Calculated properties

Formula, Space group, System, Functional, Remark, Result
Ti_Al at the Σ7 (321)[-111] STGB in CsCl-type RuAl, -, 3.0 solute atoms per nm², PBEsol + Landauer transport, the same calculation in r2SCAN missed its lab check on pure metals' clean boundaries; the solute hardly binds there; the solute's site lies off the boundary plane; may not be converged, solute-induced increase in specific grain boundary resistance 0.36 fΩ m²; RA 1.43 fΩ m²; average probability of electron reflection 66.2 %; Landauer–Büttiker conductance per unit area 0.4630 ×10¹⁵ S/m²
m-hafnium oxide, -, "complex of the copper interstitial and calcium on the hafnium site, charge +1", r2SCAN, such values missed their lab check, "initial-state O 1s BE shift vs. pristine bulk (one atom, 1.6 Å from defect center) 1.19 eV; initial-state O 1s BE shift vs. pristine bulk (one atom, 1.7 Å from defect center) 1.17 eV; initial-state O 1s BE shift vs. pristine bulk (one atom, 2.1 Å from defect center) -0.17 eV; initial-state O 1s BE shift vs. pristine bulk (one atom, 2.5 Å from defect center) -0.18 eV; initial-state O 1s BE shift vs. pristine bulk (one atom, 2.7 Å from defect center) 1.61 eV; initial-state ΔE_B(O 1s), defective minus perfect crystal, for a single atom 2.8 Å from the defect centre (lower signed value of 2 site types there) -0.23 eV"
reaction 1/2 [RhCl(CO)2]2(g) + 1/3 NH3(g) → Rh(s) + 2 CO(g) + 1/6 N2(g) + HCl(g), -, -, RPBE//rev-vdW-DF2, "this method missed its lab check, putting depositions too far uphill", electronic contribution to the reaction energy 1.97 eV; reaction Gibbs energy at 200 °C with all gaseous species at partial pressures of 1 bar 0.22 eV; reaction Gibbs energy at 300 °C with all gaseous species at partial pressures of 1 bar -0.10 eV; reaction Gibbs energy at 400 °C with all gaseous species at partial pressures of 1 bar -0.41 eV
gaseous In(hfac), -, name: (hexafluoroacetylacetonato)indium, G0W0@ωB97X-D3(BJ)//ωB97X-D3(BJ), not checked against measurements, "negative of the energy of occupied level 14 relative to vacuum, counted from the highest, degenerate levels grouped 17.0 eV; negative of the energy of occupied level 15 relative to vacuum, counted from the highest, degenerate levels grouped 18.3 eV; negative of the energy of occupied level 16 relative to vacuum, counted from the highest, degenerate levels grouped 18.5 eV; negative of the energy of occupied level 17 relative to vacuum, counted from the highest, degenerate levels grouped 20.4 eV; negative of the energy of occupied level 18 relative to vacuum, counted from the highest, degenerate levels grouped 21.0 eV; negative of the energy of occupied level 19 relative to vacuum, counted from the highest, degenerate levels grouped 22.0 eV"
"GeH4 on hydroxylated rutile SnO2(110) (4.7 terminal OH, 4.7 bridging OH per nm²)", -, "coverage 0.78 per nm², intact", r2SCAN+rVV10, not checked against measurements; depends on the slab's thickness, ΔE_ads (negative means binding) -0.24 eV
reaction tmm* → CH2C(CH)CH2* + H* on Al/Cu-terminated η2-CuAl(001) (axes b < c < a), -, tmm: trimethylenemethane, optB88-vdW//rev-vdW-DF2, not checked against measurements, ΔE_r (each adsorbed species calculated separately) 0.87 eV
amorphous In-Zn oxide (In:Zn = 5:1), -, "O atom (bonded to 2 In and 2 Zn; 3.51 Å from the defect) at interstitial H (charge -1; as H on metal; nearest metals Zn at 1.8 Å, In at 2.0 Å, In at 3.3 Å, In at 3.3 Å and In at 3.4 Å)", r2SCAN, such values missed their lab check; a learned potential made the glass; usually not the lowest form at this charge, ¹⁷O quadrupolar coupling constant C_Q 3.99 MHz; EFG asymmetry parameter η 0.38
a-In-Ga-O (cation ratio In:Ga = 2:1), -, "O atom (bonded to 3 In; to 4 In without the defect; 3.01 Å from the defect) at interstitial H (charge -1; as a hydroxyl; nearest metals In at 2.5 Å, Ga at 2.7 Å, In at 2.8 Å, In at 2.8 Å and Ga at 2.9 Å)", r2SCAN, "not checked against measurements; a learned potential made the glass; it may ionize in a larger cell; metals trap two of the electrons, and in HSE06 such forms are almost never as stable as charge +1; includes a lasting rearrangement of the glass; without the cell's charged background, about 0.2 eV higher per unit of positive charge; with the core hole its sign may differ", "ΔE_B(O 1s, initial state) with respect to the pristine-film O average -0.41 eV; initial-state ΔBE(O 1s) vs. the same atom without the defect -0.51 eV"
gas-phase insertion reaction of GeH2 with SiH2I2 giving GeH2ISiH2I, -, -, ωB97X-D3(BJ), -, r(Si–I) of the reacting bond in the first reactant 2.41 angstrom; Mayer's bond order for the reacting silicon-iodine bond in the first-listed reactant 1.18; Hirshfeld charge q_Si in reactant 1 0.24 e
amorphous In-Ga-Zn-O (In:Ga:Zn = 1:1:4), -, "Zn atom (bonded to 4 O; 3.30 Å from the defect) at an O vacancy with one H 2.9 Å away (charge -1; as H on metal; the missing O was bonded to 4 Zn; the metals nearest to the vacant site are Zn at 1.1 Å, Zn at 1.6 Å, Zn at 2.2 Å, Zn at 3.2 Å and Zn at 3.3 Å)", r2SCAN, "not checked against measurements; a learned potential made the glass; metals trap two of the electrons, and in HSE06 such forms are almost never as stable as charge +1; includes a lasting rearrangement of the glass; without the cell's charged background, about 0.2 eV higher per unit of positive charge; with the core hole its sign may differ", "ΔE_B(Zn 1s, initial state) with respect to the pristine-film Zn average -0.26 eV; initial-state ΔBE(Zn 1s) vs. the same atom without the defect 0.04 eV"
"V_O filled by two H in amorphous In-Ga-Zn-O, In:Ga:Zn = 3:2:1", -, mean over sites, HISS + transition-state theory with r2SCAN prefactors, "a learned potential made the glass; not checked against measurements; in r2SCAN it would probably ionise first at some sites; leaves out hops that are too fast for the theory, which lowers the mean", "log₁₀ Γ (Γ in s⁻¹), minimum-barrier H hop between metal sites, charge 0, T = 100 °C 0.4"
wurtzite gallium nitride, -, "rhenium on the gallium site, charge +2, spin 1, about C3v symmetry, nucleus: N with 4 Ga at 1.93 to 1.96 Å, 4.95 Å from the atom with the most spin, mean of 3 alike", HSE06, -, isotropic hyperfine parameter A_iso of ¹⁴N 0.62 MHz; ¹⁴N anisotropic hyperfine constant b (A∥ = a + 2b) 0.14 MHz; quadrupolar coupling constant C_Q for nitrogen-14 0.34 MHz; EFG asymmetry parameter η 0.23; Voronoi atomic spin population ρ 0.004 electrons; l = 1 component of the spin population in the atom's PAW sphere 0.003 electrons
InAl3As4, #215, "rhenium on the indium site, an ordered alloy", DD-RSH-CAM, a charge may not be stable, highest stable charge state 2 e
4H-silicon carbide, -, "complex of a carbon vacancy defect and phosphorus on the silicon site, on the quasi-cubic site of C and the quasi-cubic site of Si, net spin 0 μB at charge +1 and 1 μB at charge 0, in a metastable form at charge +1", DD-r2SCAN, "the carrier changes its orbital on the way; from an extrapolated curve; such barriers missed their lab check, and real ones can be far lower", "ΔE_b for electron capture, q = +1 (classical, from potential energy curves along the configuration coordinate) 0.28 eV"
quartz (silica), #154, "complex of an oxygen vacancy defect and sulfur on the oxygen site, charge -1, spin 1/2, about C1 symmetry, nucleus: Si with 2 O at 1.66 to 1.69 Å, 1 S at 2.15 Å and 1 Si at 2.37 Å, with the most spin", HSE06, "a lower, rearranged state exists", Voronoi atomic spin population ρ 0.328 electrons; s contribution to the site's PAW-sphere spin magnetisation 0.062 electrons; l = 1 component of the spin population in the atom's PAW sphere 0.060 electrons; integrated d spin density inside the atomic PAW sphere 0.024 electrons
rhodium silicide (RhSi), #62, lanthanum on the rhodium site, PBEsol on r2SCAN geometries, not checked against measurements, "La impurity formation energy, referenced to bulk La and bulk Rh 3.52 eV"
CH3CHI coadsorbed with acac on Ru(0001) (acac preadsorbed at 2.5 nm⁻²), -, "1.59 nm² cell, acac: acetylacetonate", optB88-vdW//rev-vdW-DF2, the same calculation in rev-vdW-DF2 missed its lab check on clean surfaces; the clean surface's cell may differ in width, ΔΔE_ads vs. clean surface (positive = weaker binding) -0.92 eV
wurtzite Al0.86B0.14N(0001) sandwiched between short-circuited N-terminated WN(0001) electrodes, -, "8 cation planes thick, ordered alloy with zigzag chains of the rarer cation, NiAs-type WN strained to fit the film, abrupt single-domain model, at the interface that the polarization points away from", r2SCAN+rVV10, not checked against measurements; the electrode is strained by up to 5.5%; an electrode reconstructed, "contact density N/A for N(film)–N(electrode) pairs 9.0 per nm²; length of the closest film–electrode N···N contact 1.43 angstrom; mean N–N contact length across the film/electrode interface 1.45 angstrom; areal density of Al(film)–N(electrode) contacts 5.4 per nm²; length of the shortest contact between aluminum in the film and nitrogen in the electrode 1.95 angstrom; average Al–N contact length (Al in the film, N in the electrode) 1.98 angstrom"
Bi at the Σ7 (321)[-111] symmetric tilt grain boundary in fcc Cu, -, "substituting on the most compressed Cu site, one solute atom per 0.96 nm²", r2SCAN, this method missed its lab check, energy change on moving the solute from a substitutional site in bulk Cu to the segregation site -0.42 eV
"Ge(100)-(2×1), with one H on each dimer atom", -, "surface Ge atom (bonded to 3 Ge, and to Sn of the adsorbate; level with the adsorbate-free surface's top heavy atom) beside the adsorbed product of the step Ge-H* + Sn(NMe2)4 → Ge-Sn(NMe2)3* + HNMe2, coverage 0.78 per nm²", PBEsol ΔSCF on r2SCAN+rVV10 geometries, "its lab check passed, but had no case like this; a 3p hole stands in for the 3d one; the product may have lower forms", "Ge 3d5/2 core-level binding energy (CLBE, from the surface's pre-adsorption vacuum level, aligned to one measured peak) 33.72 eV; E_B(Ge 3d5/2) − E_B(substrate Ge 3d5/2) 0.02 eV"
alpha-alumina, #167, "technetium on the aluminum site, net spin 1 μB at charge +3 and 2 μB at charge +2", HISS, such values missed their lab check, vertical emission energy for radiative electron capture at charge state +3 7.75 eV; E_abs for hole photoemission to the valence band from q = +3 (vertical) 1.70 eV
amorphous SiBCN with 8 at.% H (Si28B24N54C8H10 model), -, "reaction B-C + HBr → B-Br + H-C of one molecule with one B-C bond, at one 1.61 Å bond picked for a low transition state and for a low product, with the attacked B bonded to 2 N and 1 C, and the leaving C to 4 B at angles of 109°, 111° and 118° to the bond", r2SCAN+rVV10, "barely checked against measurements; the glass is a bond-switching model; this glass's gap and easiest reactions may be those of defects; probably about 0.2 eV too low, to judge by coupled cluster on molecules", E_TS (vs. free gas + empty glass) 1.38 eV; activation energy E_a from the lowest-energy pre-reaction state at the bond 2.14 eV
amorphous In-Ga-Zn-O (In:Ga:Zn = 10:1:1), -, "O atom (bonded to 4 In at 2.09 to 2.60 Å), defect-free, quenched sample 6", LAK on r2SCAN geometries, such values missed their lab check; a learned potential made the glass, ¹⁷O quadrupolar coupling constant C_Q -2.00 MHz
Si on Ga's site with added H near the interface of Si3N4 on the polar faces of GaN, -, "5.9 Å into the GaN from interface 1, the Ga face, (0001), of GaN against Si3N4", HSE06, one site in one model; the passivant doesn't stay bonded at the defect; not checked against measurements, "binding energy of H referenced to interstitial H (4.9 Å into GaN), Fermi energy at the VBM of GaN, positive = bound -0.93 eV; H binding energy, interstitial reference 4.9 Å into the GaN (positive = bound), E_F at the GaN midgap -0.93 eV"